First-principles data

InGa4BAs6 [P3m1] by GFN1-xTB (tight binding) → C44 22.04 GPa, isotropic Poisson ratio (VRH) 0.324, Vickers hardness HV from an empirical formula 4.093 GPa, isotropic aggregate VP 4.434 km s⁻¹, speed of sound (shear waves, polycrystal) 2.262 km s⁻¹, θD^el 268.1 K
RhNi3 [I4/mmm] by HSE06 (remark: doubtful: the cell isn't fully relaxed) → C44 -23.38 GPa, highest spin magnetic moment among all atomic sites 1.190 Bohr magnetons
ordered GaAs0.8Sb0.2 [#119] by PET-MAD-S 1.6 (machine-learned potential) → C44 49.60 GPa, isotropic Poisson ratio (VRH) 0.235, Vickers hardness HV from an empirical formula 5.828 GPa, isotropic aggregate VP 4.572 km s⁻¹, speed of sound (shear waves, polycrystal) 2.690 km s⁻¹, θD^el 307.8 K
Pb2SnS2Te [#164] by PBEsol → C44 49.54 GPa, isotropic Poisson ratio (VRH) 0.261, isotropic aggregate VP 3.602 km s⁻¹, speed of sound (shear waves, polycrystal) 2.049 km s⁻¹, θD^el 225.3 K
LiIBr2 [#194] by PBEsol → C44 -2.65 GPa
Sr2NiAuN [#123] by PET-OMat-S (machine-learned potential) → C44 19.95 GPa, isotropic Poisson ratio (VRH) 0.301, isotropic aggregate VP 3.891 km s⁻¹, speed of sound (shear waves, polycrystal) 2.075 km s⁻¹, θD^el 248.8 K
CuHg2GaTe4 [#121] by PET-OMat-S (machine-learned potential) → C44 24.38 GPa, isotropic Poisson ratio (VRH) 0.312, isotropic aggregate VP 3.027 km s⁻¹, speed of sound (shear waves, polycrystal) 1.583 km s⁻¹, θD^el 165.5 K
MnNi2Zn4 [#166] by MACE-MPA-0 (machine-learned potential) → C44 30.91 GPa, isotropic Poisson ratio (VRH) 0.306, isotropic aggregate VP 4.349 km s⁻¹, speed of sound (shear waves, polycrystal) 2.300 km s⁻¹, θD^el 322.6 K
Ti3WNi2 [#123] by MACE-MPA-0 (machine-learned potential) → C44 46.98 GPa, isotropic Poisson ratio (VRH) 0.362, isotropic aggregate VP 5.032 km s⁻¹, speed of sound (shear waves, polycrystal) 2.339 km s⁻¹, θD^el 322.3 K
Ti2ZnSn [#119] by PET-OMat-S (machine-learned potential) → C44 36.82 GPa, isotropic Poisson ratio (VRH) 0.327
Y2ZrZn [#99] by MACE-MPA-0 (machine-learned potential) → C44 36.59 GPa, isotropic Poisson ratio (VRH) 0.269, isotropic aggregate VP 4.028 km s⁻¹, speed of sound (shear waves, polycrystal) 2.263 km s⁻¹, θD^el 255.3 K
BaP2O6 [P-31m] by PET-MAD-S 1.6 (machine-learned potential) → C44 71.39 GPa, isotropic Poisson ratio (VRH) 0.223, isotropic aggregate VP 7.780 km s⁻¹, speed of sound (shear waves, polycrystal) 4.644 km s⁻¹, θD^el 672.0 K